Computed values

Task: estimate the r²SCAN+rVV10 result for KSrBi<sub>2</sub> (space group P4/mmm).
Answer: atomic volume 37 Å^3/atom

Q: What does DFT-r2SCAN give for LiCuGa<sub>2</sub>Se<sub>4</sub> (space group I-4)?
A: The magnetic moment is 0.0 μ_B/atom.

Task: estimate the RPA on RPBE's orbitals, for r²SCAN+rVV10's lowest face result for hexagonal cadmium(II) telluride.
Answer: surface energy γ (RPA) 0.31 J/m2

Q: What does DFT-r2SCAN give for the point defect B<sub>i</sub> in Zr<sub>10</sub>Si<sub>3</sub>Sb<sub>3</sub> (space group P-62m)?
A: The binding energy E<sub>b</sub> of one inserted B atom is 2.02 eV, the ΔV on adding one B atom is 1.4 Å3 and the change in total magnetic moment of the cell on adding one B atom is 0.00 μB.

Q: What does DFT-r2SCAN give for AgV4O10 (space group Cm) (remark: the magnetic order is undecided)?
A: The largest local moment is 0.28 μB, the μ<sub>0M</sub> is 0.06 T, the unsigned degree of spin polarisation at E<sub>F</sub> is 100 % and the E(lowest non-FM order) − E(FM) is 0.0 meV per magnetic atom.

Q: What does r²SCANh give for Ga<sub>16</sub>Mo<sub>7</sub>SeO<sub>48</sub> (space group Fmmm)?
A: The calculated fundamental gap including spin–orbit effects is 1.88 eV, the density is 6.00 g/cc and the energy above the lowest-energy combination of other phases is 79 meV atom⁻¹.

Task: estimate the DFT-r2SCAN result for RbPt<sub>5</sub>Ge<sub>2</sub> (space group P4/mmm).
Answer: calculated band gap 0.0 eV

Task: estimate the DFT-r2SCAN result for GdRu<sub>2</sub>Si (space group Cmcm).
Answer: ⟨γ⟩_Wulff 1.71 J/m2, area fraction of the dominant facet family in the Wulff shape 30 %, Wulff shape flatness 1.04, elongation of the Wulff polyhedron 1.05, sphericity Ψ of the equilibrium particle shape 0.95 and 5 nm particle formation energy -0.284 eV atom⁻¹

Task: estimate the HSEsol result for Y<sub>6</sub>Bi<sub>17</sub>TcO<sub>36</sub> (space group P1).
Answer: ΔH<sub>f</sub> -1.8 eV atom⁻¹

Q: What does DFT-r2SCAN give for the (001) surface of SrRh3Sb2 (space group C2/m)?
A: The surface energy σ is 1.1 J/m2.

Q: What does DFT-r2SCAN give for EuPd<sub>2</sub>Al (space group Pnma) (remark: the magnetic order is undecided)?
A: The magnetic moment is 1.8 μ_B/atom.

Task: estimate the G0W0 with the Bethe-Salpeter equation (from r²SCAN) result for Mg<sub>5</sub>ZnO<sub>6</sub> (space group C2/m) (remark: estimated for the indirect exciton, with the direct one at 6.57 eV).
Answer: calculated optical gap E<sub>opt</sub> from G_0W_0 plus the Bethe-Salpeter equation 6.13 eV

Q: What does DFT-r2SCAN give for Dy<sub>3</sub>Rh<sub>2</sub>In<sub>3</sub> (space group P-62m)?
A: The density is 9.57 g/cc, the energy above the lowest-energy combination of other phases is 33 meV atom⁻¹ and the electronic DOS g(E<sub>F</sub>) is 0.55 per eV per atom.

Q: What does DFT-r2SCAN give for the point defect O<sub>i</sub> in Hf<sub>2</sub>TiN<sub>3</sub> (space group I4/mmm)?
A: The ΔV on adding one O atom is 11.1 Å3 and the change in total magnetic moment of the cell on adding one O atom is 0.00 μB.

Q: What does r²SCAN+rVV10 give for Tl5Hg2I4Br5 (space group I4/mcm)?
A: The density is 7.02 g/cc, the energy above the lowest-energy combination of other phases is -3 meV atom⁻¹ and the cohesion energy is 2.38 eV atom⁻¹.

Q: What does DFT-r2SCAN give for Mn2CoB2 (space group Cmmm)?
A: The atomic volume is 9 Å^3/atom.